DFT results

[r2SCAN] Sn4AgMg5 [No. 123]: plasma frequency = 8.22 eV, rms Fermi velocity = 12.2 ×10⁵ m/s, resistivity times mean free path = 9.47 ×10⁻¹⁶ Ω m², lowest plasma frequency = 5.91 eV, highest plasma frequency = 9.16 eV, resistivity times mean free path along best axis = 8.13 ×10⁻¹⁶ Ω m²
[r2SCAN] Sc2YCaSe4 [No. 10]: plasma frequency = 4.26 eV, rms Fermi velocity = 5.45 ×10⁵ m/s, resistivity times mean free path = 15.9 ×10⁻¹⁶ Ω m², lowest plasma frequency = 4.07 eV, highest plasma frequency = 4.48 eV, resistivity times mean free path along best axis = 14.6 ×10⁻¹⁶ Ω m²